| crystal | symmetry | system | method | remark | result |
|---|---|---|---|---|---|
| diamond-cubic Ge | Fd-3m | Bi on Ge's site next to P on Ge's site, net spin 0 μB at charge +2 and 1 μB at charge +1 | HSE | one charge is never the lowest (negative U); the pair isn't bound at some charges | mass-weighted displacement ΔQ between the charge states (+2/+1) 2.96 amu^½ Å; largest displacement of an atom between the charge states (+2/+1) 0.25 Å |
| ZrB2 (zirconium diboride) | P6/mmm | substitutional Ti impurity at the Zr site (Ti(Zr)), rich limits set by the pure elements or spontaneous vacancies, ignoring other compounds | PBEsol on r²SCAN geometries | not checked against measurements; may not be converged with the cell's size | solution energy (Zr-rich, Ti from bulk Ti) 0.30 eV; solution energy (B-rich, Ti from bulk Ti) -2.94 eV |